Computed values

Task: estimate the r²SCAN result for RbBe2InF8 [C2/m].
Answer: electron density-of-states effective mass 0.93 m_e, effective conduction band density of states (300 K) 2.3e+19 cm⁻³, energy separation to the next conduction band 2.91 eV, hole effective mass 18 m_e, mh* (DOS) 25 m_e and effective density of states in the valence band at 300 K 3.1e+21 cm⁻³